DFT results

Within HSE06 on r²SCAN geometries, an O atom (bonded to 2 In and 1 Ga; 3.80 Å from the defect) at an O vacancy holding one H (charge -1; as H on metal; the missing O was bonded to 1 In, 2 Ga and 1 Zn; nearest metals Ga at 1.8 Å, In at 2.0 Å, In at 2.2 Å, Zn at 2.5 Å and In at 3.2 Å) in amorphous phase of In-Ga-Zn-O with 1:2:1 cation stoichiometry (remark: such values missed their lab check; a learned potential made the glass; the structure isn't a minimum in HSE06; metals trap two of the electrons, and in HSE06 such forms are almost never as stable as charge +1) is found to have an electric quadrupole coupling constant C_Q of the O-17 nucleus of 4.41 MHz.
Within r2SCAN, an O atom (bonded to 1 In, 1 Ga and 2 Zn; 2.74 Å from the defect) at an O vacancy (charge 0; the missing O was bonded to 1 Ga and 2 Zn; nearest metals Ga at 1.5 Å, Zn at 1.7 Å, Zn at 1.9 Å, Ga at 2.7 Å and Ga at 2.7 Å) in amorphous phase of InGaZnO4 (270 K/ps quench) (remark: not checked against measurements; a learned potential made the glass; includes a lasting rearrangement of the glass; with the core hole its sign may differ) is found to have an initial-state chemical shift of the O 1s binding energy from its mean in the defect-free film of 0.18 eV and an O 1s BE shift (initial state only, same atom, defective minus pristine) of 0.07 eV.
The reaction Al* + 3 F* + 2 Hhfac(g) → Al vacancy + AlF(hfac)2(g) + 2 HF(g) at a top Al atom (originally bonded to 5 F) on 5-coordinate surface site on α-AlF3(01-12) (in-plane supercell area: 1.92 nm2) was studied in r²SCAN+rVV10 (remark: this method missed its lab check on which materials etch), where its net reaction energy per atom removed equals 4.62 eV.
The reaction Ge2H6(g) → GeH3* + GeH3* (dissociative adsorption; the two halves go to facing atoms of two dimer rows) at whichever two nearby dimer atoms give the lowest path (bare Si and bare Si) on clean Si(001)-2×1 (2.36 nm² cell) was studied in rev-vdW-DF2//r²SCAN+rVV10 (remark: r2SCAN+rVV10 missed its lab check on barriers; a state with two lone dangling bonds may have a lower, spin-polarized form), where its activation barrier relative to the adsorbed state equals 0.60 eV, its E_TS − E(separated reactants) equals -0.08 eV, its activation energy for the back reaction equals 1.76 eV and its effective energy barrier (largest climb from any state to any later state on the path) equals 0.60 eV.
the gas-phase dissociation BaCl2 → BaCl + Cl was studied in r²SCAN-D4//ωB97X-D3(BJ) (remark: not checked against measurements), where its energy required to break the bond at T = 0 K equals 5.04 eV.
Within LAK on r²SCAN geometries, SiGe (F-43m) with N on 6.25% of the Ge sites (1.5×10²¹ cm⁻³) (ordered alloy, periodic array of neutral dopants, at the undoped r2SCAN lattice, site symmetry 3m, no spin-orbit coupling) (remark: not checked against measurements; another form is close in energy, and other methods may prefer it) is found to have a doping-induced valence-band-edge shift ΔE_v for the lowest split component (minority spin) of -0.136 eV, a lowest E_v sublevel spectral weight (minority spin) of 55 %, a shift due to doping of the second-lowest minority-spin level arising from the splitting of the valence band maximum (VBM) of -0.013 eV and a spectral weight of the second-lowest-energy component of the split valence band maximum in the minority-spin channel of 25 %.
Within rev-vdW-DF2//r²SCAN+rVV10, the reaction Hf* + F* + SiH4(g) → HfH* + SiH3F(g) at a top Hf atom (originally bonded to 6 F) on HfF4 (100) surface (in-plane supercell area: 1.52 nm2) (remark: not checked against measurements) is found to have a ΔE of ligand uptake of 1.09 eV.
Within RPBE ΔSCF on r²SCAN+rVV10 geometries, a surface Mo atom (bonded to 10 Mo, and to C and Zn of the adsorbate; 0.2 Å above the adsorbate-free surface's top heavy atom) beside intact adsorbed ZnEt2 on adsorbate-free Mo(110) (adsorbate coverage of 0.89 per nm²) (remark: its lab check passed, but had no case like this; at best metastable, as a reacted form is lower) is found to have a Mo 3d5/2 core-level binding energy (CLBE, Fermi-level reference, aligned to one measured peak) of 227.73 eV and a Mo 3d5/2 binding energy shift relative to the substrate peak of -0.17 eV.
(111) cleavage through a layer of substitutional Y on Al sites in Al (Fm-3m) (Y areal density 3.63 nm⁻², i.e. 1 per 4 in-plane primitive cells, uncharged cell, interlayer spacing 2.30 Å at the cut) was studied in RPBE on rescaled r²SCAN geometries (remark: not checked against measurements), where its relaxed W_sep (total for the two surfaces) equals 1.369 J/m2.
Within r²SCAN+rVV10, an unsupported 8-cation-layer Hf0.5Zr0.5O2 (112) slab cleaved from the tetragonal P42/nmc phase (indexed using lattice parameters 3.6, 3.6 and 5.2 Å, alternating planes of hafnium and zirconium, uptake of 3 HCl per 37 Å² cell on each face) (remark: not checked against measurements; it may have no barrier to the lower form; only metastable) is found to have a mean interplanar spacing of cation planes 1 and 2 over both film surfaces, indexed from each surface inwards of 1.788 Å, a mean interplanar spacing of cation planes 2 and 3 over both film surfaces, indexed from each surface inwards of 1.779 Å, a mean interplanar spacing of cation planes 3 and 4 over both film surfaces, indexed from each surface inwards of 1.848 Å and a mean interplanar spacing of cation planes 4 and 5 over both film surfaces, indexed from each surface inwards of 1.765 Å.
Within PBEsol on r²SCAN geometries, Ta_Nb at the unstable stacking fault along the 1/2[1-11] slip path on (110) in Nb (Im-3m) (remark: not checked against measurements) is found to have an E_seg at the site nearest the fault plane, negative for binding of 0.015 eV and a segregation energy at the lowest-energy site near the fault (negative = bound) of -0.006 eV.
Within r2SCAN, Be-substituted GaAs (F-43m, Ga-site dopant fraction 6.25%, dopant concentration 1.4×10²¹ cm⁻³) (regularly spaced neutral dopants, constrained to the pristine r2SCAN cell, no SO coupling) (remark: not checked against measurements) is found to have a number of valence-band holes per acceptor of 1.
a vacuum-separated HfO2 (100) slab containing 8 cation planes and constructed from the non-centrosymmetric orthorhombic structure (space group Pca2_1) (c as the polar axis, 2 O removed from each side per 25 Å² cell, 2 F added for every O removed) was studied in r²SCAN+rVV10 (remark: not checked against measurements), where its surface stress f_xx (x along the 5.01 Å cell edge, tensile > 0) equals 0.41 N/m, its surface stress σ_s perpendicular to the 5.01 Å cell vector (negative if compressive) equals -0.57 N/m and its surface shear stress magnitude along the 5.01 Å cell vector equals 0.73 N/m.
a bilayer of α-In2Se3-type In2S3 (fourfold side up) on α-In2Se3-type In2S3 (fourfold side down) sliding from AbBcA BaCcB to AbBcA CbAaC stacking (sites lettered from the bottom, anions in capitals) was studied in rev-vdW-DF2 (remark: the same calculation in r2SCAN+rVV10 missed its lab check; a layer's own planes slip at some shifts, so it may keep its form only by symmetry; sensitive to the choice of valence shells), where its width of a shear stacking boundary according to the Frenkel-Kontorova model equals 3.40 nm.
the Σ5 (430)/(100)[001] asymmetric tilt grain boundary in fcc Rh was studied in LAK + Landauer transport (remark: the same calculation in r2SCAN missed its lab check), where its area-specific resistance equals 0.475 fΩ m², its average electron reflection coefficient, incident from the (430) grain equals 52.6 %, its average electron reflection coefficient, incident from the (100) grain equals 53.4 % and its G/A (Landauer) equals 1.116 ×10¹⁵ S/m².
Me3SiCl/W(110) (clean surface) (0.88 intact molecules per nm²) was studied in vdW-DF2 (remark: at best metastable, as a reacted form is lower in r2SCAN+rVV10), where its shortest Cl-W bond length between adsorbate and surface equals 3.01 Å.
Within LDA, Be-substituted rocksalt MgO (5 Be_Mg per 16-f.u. cell) (single stress-free SQS cell, P1) (remark: not checked against measurements) is found to have a calculated E_gap of 4.94 eV.
Within r²SCAN-D4//ωB97X-D3(BJ), the gas-phase dissociation Al(dmae) → Al + dmae (dmae: 2-dimethylaminoethoxo) (remark: not checked against measurements) is found to have an energy required to break the bond at T = 0 K of 4.90 eV.
B on Si's site near the interface of HfO2/SiO2 on Si0.75Ge0.25(001) strained to Si (3.1 Å into the Si0.75Ge0.25 from interface 1, its upper (001) face against SiO2) was studied in HSE06 (remark: one site in one model; shallow levels aren't counted), where its q (E_VBM ≤ E_F ≤ E_CBM, Si0.75Ge0.25) equals -1 e.
CH3C(C)CHC(CH3)CH2O on Ru(10-11) was studied in optB88-vdW//rev-vdW-DF2 (remark: the same calculation in rev-vdW-DF2 missed its lab check), where its energy of formation from CH4(g), H2O(g) and H2(g) equals 4.56 eV.
Within HSE06 on r²SCAN geometries, the intrinsic stacking fault on (111) in InAs (F-43m) (repeated every 49 Å) (remark: the cell has little or no gap; a shift away from the gap comes only from the repetition) is found to have a calculated bandgap narrowing of -0.011 eV, a valence band edge shift with respect to the perfect crystal of 0.000 eV and a conduction band minimum relative to that of the pristine bulk of 0.011 eV.
substitutional I at a top-layer Si site of the Si-terminated tetragonal WSi2(112) surface (iodine relaxes away from the ideal site) was studied in BEEF-vdW on rescaled rev-vdW-DF2 geometries (remark: the same calculation in rev-vdW-DF2 missed its lab check on pure metals), where its reaction energy for substituting I for Si, consuming HI(g) and yielding ½ H2(g) and Si(s) equals -0.73 eV and its segregation energy ΔE_seg referenced to a like site 4.4 Å beneath the surface (negative values favour this site) equals -5.23 eV.
Within LC-ωPBE-D3(BJ)/SMD//B3LYP-D4 with no outer waters and a literature proton hydration energy, the deprotonation of [Ce(HO2)(H2O)6]²⁺ in water to give [Ce(HO2)(OH)(H2O)5]⁺ and H⁺ (ligand, in any protonation state: peroxide) (remark: the same calculation in ωB97M-V/SMD missed its lab check; the method's mean absolute error on like measurements is 4.1 log units) is found to have an acid ionization constant (pK_a) at 25 °C of 12.7.
PtBi2 (P31m) (relaxed using the r2SCAN functional) was studied in HSE06 (remark: without dispersion, so weakly bound layers or chains may lie too far apart), where its v_F (Fermi-surface average) equals 7.14 ×10⁵ m/s.
A surface O atom (bonded to 3 Si; 3.7 Å below the adsorbate-free surface's top heavy atom) beside reacted CO2 (inserted into a surface Si-O bond) on dried a-SiO2 slab with a free OH coverage of 1.4 nm⁻² and strained Si exposed at the surface (adsorbate coverage of 0.69 per nm²) was studied in PBEsol ΔSCF on r²SCAN+rVV10 geometries (remark: its lab check passed, but had no case like this; one small patch, and a learned potential made the glass; the surface is metastable, as it has a lower form; other products may be lower), where its O 1s binding energy (referenced to the vacuum level of the adsorbate-free surface, calibrated to one measured line) equals 538.98 eV and its O 1s binding energy shift relative to the substrate peak equals 0.80 eV.
Within r2SCAN, a freestanding [110]-oriented nanowire, 0.76 nm in diameter, of TiAl (P4/mmm) (indices of the four-atom cell, 8 atoms per repeat, as Al4Ti4, 300 K, current along the wire, by projection on atomic spheres) (remark: magnetic here, unlike the bulk, perhaps spuriously) is found to have a fraction of the ballistic conductance carried by undercoordinated atoms of 98.0 %.
An O atom (bonded to 1 In and 2 Ga; 2.58 Å from the defect) at an O vacancy holding two H (charge +2; as one H on metal and a hydroxyl; the missing O was bonded to 3 In and 1 Ga; nearest metals In at 2.1 Å, Ga at 2.1 Å, In at 2.4 Å, In at 2.6 Å and In at 3.3 Å) in amorphous In-Ga-O with In:Ga = 2:1 was studied in HSE06 on r²SCAN geometries (remark: such values missed their lab check; a learned potential made the glass), where its electric quadrupole coupling constant C_Q of the O-17 nucleus equals 5.49 MHz.
Within CCSD(T)//ωB97X-D3(BJ), fragmentation of a free Al(CF3) molecule into Al⁺ + CF3⁻ by inelastic electron scattering (remark: not checked against measurements) is found to have a 0 K thermochemical threshold energy of 7.30 eV.
Within RPBE, the Σ43 (335)[1-10] symmetric tilt grain boundary in rock-salt TiN (remark: not checked against measurements) is found to have a work of separation, W_sep of 2.75 J/m2.
Within PBE0-D3(BJ)//ωB97X-D3(BJ), gaseous MnMe2 (name: dimethylmanganese) (remark: not checked against measurements) is found to have an IP_ad of 7.58 eV, a vertical electron affinity of 0.41 eV, an EA (adiabatic) of 0.46 eV and a vertical photodetachment energy of the anion of 0.42 eV.
Within HSE06 on r²SCAN+rVV10 geometries, tetragonal (P42/nmc) HfO2 with Be on 9.38% of the cation sites and compensating vacancies on 4.69% of the O sites (stress-free, one quasi-random Hf29Be3O61 cell) (remark: the same calculation in r2SCAN+rVV10 missed its lab check; the polar phase is strongly distorted; a more distorted form of the stress-free polar phase is lower; the tetragonal cell is distorted, and is tetragonal only on average) is found to have an energy relative to the polar orthorhombic Pca2_1 phase of -88.2 meV per formula unit.
the formation of [Ga(OH)4]⁻ from aqueous [Ga(OH)3(H2O)2] with release of H2O and H⁺ was studied in ωB97M-V/SMD//B3LYP-D4 with 12 explicit outer waters plus a DLPNO-CCSD(T) correction found without them (remark: the same calculation in ωB97M-V/SMD missed its lab check; the method's mean absolute error on like measurements is 1.9 log units), where its acid ionization constant (pK_a) at 25 °C equals 5.3.